SevenNet-0 (machine-learned potential) predicts that bcc cesium (remark: doubtful: the result may have an error that comes from the set-up or the analysis) has an elastic modulus C11 of 0.00 GPa, an elastic modulus C12 of 0.00 GPa and an elastic modulus C44 of 0.00 GPa. Experimentally, it has a C11 of 2.47 GPa (bcc), a C12 of 2.06 GPa (cubic, single crystal, 78 K) and a C44 of 1.5 GPa (bcc, 298 K). MACE-MPA-0+D3(BJ) (machine-learned potential) predicts that LiBiO2 (P4mm) (remark: doubtful: the cell is unstable against strain in DFT) has an elastic modulus C11 of 105.9 GPa, an elastic modulus C12 of 117.7 GPa, an elastic modulus C13 of 15.38 GPa, an elastic modulus C33 of 41.08 GPa and an elastic modulus C44 of 8.74 GPa. MACE-MPA-0 (machine-learned potential) predicts that tetragonal SnO2 (tin dioxide) (No. 137) (remark: doubtful: the cell is unstable against strain in DFT) has an elastic modulus C11 of 255.9 GPa, an elastic modulus C12 of 232.4 GPa, an elastic modulus C13 of 57.48 GPa, an elastic modulus C33 of 161.3 GPa and an elastic modulus C44 of -18.47 GPa. PET-OMAD-S (machine-learned potential) predicts that cubic Zn2La (No. 227) has an elastic modulus C11 of 99.58 GPa, an elastic modulus C12 of 40.64 GPa and an elastic modulus C44 of -16.05 GPa. SevenNet-l3i5 (machine-learned potential) gives cubic RuIr (No. 221) (lattice fixed to that of RuAl) an elastic modulus C11 of 309.4 GPa, an elastic modulus C12 of 374.8 GPa and an elastic modulus C44 of 229.2 GPa. PET-OMat-S (machine-learned potential) gives rhombohedral AgMo3 (No. 166) an elastic modulus C11 of 249.9 GPa, an elastic modulus C12 of 185.7 GPa, an elastic modulus C13 of 159.5 GPa, an elastic modulus C33 of 277.1 GPa, an elastic modulus C44 of 5.27 GPa and a maximum zone-centre phonon frequency ω_max of the modelled cell of 202.7 cm⁻¹. PET-OMat-S (machine-learned potential) predicts that trigonal PbHfNSb (No. 156) has an elastic modulus C11 of 113.7 GPa, an elastic modulus C12 of 74.58 GPa, an elastic modulus C13 of 27.34 GPa, an elastic modulus C33 of 86.68 GPa and an elastic modulus C44 of 0.52 GPa. EAM (force field) gives TaCu (Pm-3m) an elastic modulus C11 of 157.0 GPa, an elastic modulus C12 of 160.9 GPa and an elastic modulus C44 of 98.40 GPa. MACE-MPA-0 (machine-learned potential) predicts that LiGaIr4O8 (F-43m) has an elastic modulus C11 of 126.1 GPa, an elastic modulus C12 of 99.62 GPa and an elastic modulus C44 of -2.85 GPa. GGA-PBEsol predicts that cubic KBaF3 (No. 221) has an elastic modulus C11 of 120.5 GPa, an elastic modulus C12 of 4.43 GPa and an elastic modulus C44 of -0.80 GPa. PET-OMat-S (machine-learned potential) predicts that rhombohedral LiCrC2O6 (No. 155) has an elastic modulus C11 of 146.8 GPa, an elastic modulus C12 of 43.56 GPa, an elastic modulus C13 of 18.93 GPa, an elastic modulus C33 of 118.0 GPa and an elastic modulus C44 of -7.15 GPa. PET-OMat-S (machine-learned potential) gives rhombohedral SnGeC3 (No. 160) an elastic modulus C11 of 163.1 GPa, an elastic modulus C12 of 170.4 GPa, an elastic modulus C13 of 66.94 GPa, an elastic modulus C33 of 362.6 GPa and an elastic modulus C44 of 56.96 GPa.